Computed values

Calculations on a Ge atom (bonded to 1 F at 1.73 Å, 2 O at 1.75 Å and 1 Ge at 2.43 Å; bonded to the added F; 0.9 Å into the amorphous GeO2 from the interface) at a Ge dangling bond (backed by two O and one Ge) with added F (charge 0; 1.7 Å into the amorphous GeO2 from the interface) in a stack of structural model 2 of GeO2 on (001)-oriented Ge with HSE06 ΔSCF (remark: atoms' shifts narrowly missed their lab check; one small model of the interface) yield a core-level Ge 2p binding-energy shift (relative to the same atom without the defect) of 0.43 eV. With PBEsol ΔSCF on HSE06 geometries, we obtain for a Ge atom (bonded to 2 Si at 2.42 to 2.47 Å and 1 Ge at 2.45 Å; 2.1 Å from the defect's centre; 6.4 Å into the Si0.5Ge0.5 from the interface) at a Ge vacancy (charge -1; spin moment 1 μB; 7.8 Å into the Si0.5Ge0.5 from the interface) in a stack of heteroepitaxial Si0.5Ge0.5 on Si(001) constrained to the substrate's in-plane lattice constant (remark: atoms' shifts narrowly missed their lab check; one small model of the interface; the mean of any spin-split line) a core-level Ge 2p binding-energy shift (relative to the mean line inside the Si0.5Ge0.5 without the defect) of -0.74 eV. Calculations on B on Ge's site next to Sb on Ge's site in diamond-cubic Ge (Fd-3m) (at the measured lattice, charge 0, atom: Ge with 3 Ge at 2.44 to 2.46 Å and 1 Sb at 2.65 Å, 2.6 Å from the defect) with PBEsol ΔSCF on r²SCAN geometries (remark: such values missed their lab check; one k-point can split like atoms by about 0.3 eV) yield a core-level Ge 2p binding-energy shift (relative to the perfect crystal) of 0.17 eV.